- 4H-SiC (space group P6₃mc) with 1.56% of the Si atoms replaced by Mn (7.6×10²⁰ cm⁻³), periodic array of neutral dopants, site beside 4 C (quasi-cubic), at the undoped r2SCAN lattice, site symmetry 3m, no spin-orbit coupling: HSE06 on r²SCAN geometries (remark: not checked against measurements; another form is close in energy, and other methods may prefer it) theoretical Ē(second-lowest majority-spin Mn d gap level) − E<sub>VBM</sub> 1.48 eV, theoretical bottom of the second-lowest majority-spin Mn d level in the gap (above the valence band edge) 1.45 eV, theoretical top of the second-lowest majority-spin Mn d level in the gap (above the valence band edge) 1.52 eV, occupation of the second-lowest majority-spin Mn d level in the band gap 20 %, share on Mn of the second-lowest majority-spin Mn d level in the gap 36 %